First-principles data

We ran r2SCAN+rVV10 on MnC6O2N10H8 [Aea2] and found that its shear modulus is 14 GPa and its Young's modulus is 37 GPa.
We ran r2SCAN+U on FeVO₃ [R-3] and found that its shear modulus is 91 GPa and its Young's modulus is 240 GPa.
We ran r²SCAN on CuTiS₂ [P3m1] and found that its shear modulus is 38 GPa and its Young's modulus is 100 GPa.
We ran r²SCAN on C15 TiCr₂ and found that its shear modulus is 80 GPa and its Young's modulus is 212 GPa.